tetragonal Ga1 Mg1 Pt5 [P4/mmm, tetragonal], neutral boron at an interstitial site, 28-atom cell, chemical potentials of the pure elements / HSE06 (remark: doubtful: it includes the strain energy of another functional's geometry) / defect formation enthalpy ΔHf -0.96 eV